## ordered Ni$_2$Ge$_{0.25}$Si$_{0.75}$ in Pm, neutral Ni vacancy (site 6 of 8), relative to the pure elements, supercell of 24 atoms
DFT (PBEsol) results
ΔE$_f$: 0.95 eV

## CdSiP$_2$ in R3m
DFT (PBEsol) results
ΔH$_f$: 0.00 eV/atom
observed: CdSiP2 (I-42d): formation enthalpy = -108.8 kJ/mol

## Hg$_2$AsI in R3m, (11$\bar{2}$0) slab, t$_{film}$ = 6.7 Å
r2SCAN meta-GGA results
E$_{vac}$ − E$_{VBM}$: 5.58 eV

## ordered Hf$_{0.25}$Ti$_{0.75}$N in Cmmm, Zr incorporated on the Ti sublattice (site 2 of 2), +1% (001) biaxial strain ({110} of the parent cubic lattice), 16.7% Zr-doped
DFT (PBEsol) results
length of lattice vector a: 6.115 Å
lattice parameter b: 8.665 Å
lattice constant c: 3.079 Å
⟨d⟩ from the doped site to its 6 NNs: 2.186 Å
volumetric strain based on volume per atom: 1.963 %